DFT results

At the HISS level, Y₄C₅ in Pbam shows a density of states within about 0.4 eV of the Fermi level of 0.265 states/eV per atom.